Simulation summary

Formula, Space group, Case, Method, Remark, Result
NaAgCdGeO4, I-4, -, HSE06, without LO-TO splitting, ω_max(Γ) 743 cm⁻¹
CsKRbBiF6, R3, -, SevenNet-l3i5 (machine-learned potential), -, bulk modulus K 25 GPa
HfZr2Pt3In3, Amm2, -, r2SCAN, -, lowest Γ-point phonon frequency excluding acoustic modes (imaginary reported as negative) 67.74 cm⁻¹
Cd6ZnS7, R3m, -, AM05, -, calculated energy gap 1.1 eV
Cs2Pb2I2Cl3Br, Amm2, -, HSE06, doubtful: it includes the strain energy of another functional's geometry, mixing energy relative to Cs2Pb2Cl5Br and Cs2Pb2I5Br in the Amm2 structure 6.690 meV atom⁻¹
BaCaPI, R3m, -, AM05, -, CBM effective mass 0.53 m₀
In7P6Sb, R3m, -, SOGGA, doubtful: it includes the strain energy of another functional's geometry, formation energy -0.1 eV atom⁻¹
TiCu2Ni2, I4/mmm, at the lattice parameters of TiCu2Al2, r2SCAN, -, mean NN distance 2.569 Å; average Ni-site bond length (14 nearest neighbors) 2.717 Å